r²SCAN predicts that ScO [R-3m] has an electrons per atom (filled shells, Sc 3d) of 1.4, a band centre from the Fermi level (filled shells, Sc 3d) of -3.94 eV, an electrons per atom (filled shells, O 2p) of 5.0 and a band centre from the Fermi level (filled shells, O 2p) of -5.71 eV.
r2SCAN+rVV10 predicts that Rb3CeSc2S6 [C2/m] has an electrons per atom (filled shells, S 3p) of 4.9 and a band centre from the valence band top (filled shells, S 3p) of -3.41 eV.